{"compound": "Au at the Σ13 (320) symmetric tilt grain boundary about [001] in fcc Cu", "system": "Cu substitutional site, 1.7 Å off the boundary plane, 1 solute/0.69 nm²", "method": "r²SCAN", "remark": "this method missed its lab check", "impurity segregation energy with respect to the substitutional position in bulk Cu (negative = attractive) [eV]": -0.27}